Computed values

Q: What does PBEsol on HSE06 geometries give for manganese substituting for gallium neighboring phosphorus substituting for nitrogen in hexagonal gallium(III) nitride (charge +2, spin 1, about C3v symmetry, nucleus: Ga with 4 N at 1.93 to 1.95 Å, 5.77 Å from the atom with the most spin, mean of 6 alike) (remark: the isotropic part lacks core polarization)?
A: The A_iso(⁶⁹Ga) is 2.52 MHz and the ⁶⁹Ga anisotropic hyperfine parameter b (A∥ = a + 2b) is 0.35 MHz.

Q: What does DD-PBE0 on HSE06 geometries give for germanium substituting for gallium neighboring interstitial oxygen in monoclinic gallia (charge 0, spin 1/2, on the Ga site with 4 O at a mean 1.84 Å, about C1 symmetry, nucleus: Ga with 5 O at 1.86 to 1.99 Å, 1.99 Å from the atom with the most spin) (remark: this charge is never the stable one; the isotropic part lacks core polarization)?
A: The A_iso(⁶⁹Ga) is -52.3 MHz and the ⁶⁹Ga anisotropic hyperfine parameter b (A∥ = a + 2b) is 2.09 MHz.